1. reaction Ti(CH3)Cl3(g) + 7/2 [AlH(CH3)2]2(g) → TiAl(s) + 3 Al(CH3)3(g) + 3 Al(CH3)2Cl(g) + 7/2 H2(g): r2SCAN+rVV10//rev-vdW-DF2 (remark: this method missed its lab check, putting depositions too far uphill) electronic reaction energy 1.86 eV, reaction free energy with each gas at 1 bar (200 °C) -1.84 eV, reaction free energy with each gas at 1 bar (300 °C) -2.55 eV, reaction free energy with each gas at 1 bar (400 °C) -3.26 eV